| Compound | Space group | Method | Shear modulus [GPa] | Tensile modulus [GPa] | Poisson ratio | Mass density [g cm⁻³] | Modulus of hydrostatic compression [GPa] | Universal anisotropy factor A_U |
|---|---|---|---|---|---|---|---|---|
| SrRhGa3 | P63/mmc | DFT (r2SCAN) | 35.3 | 91.6 | 0.30 | 6.65 | 74.8 | 0.37 |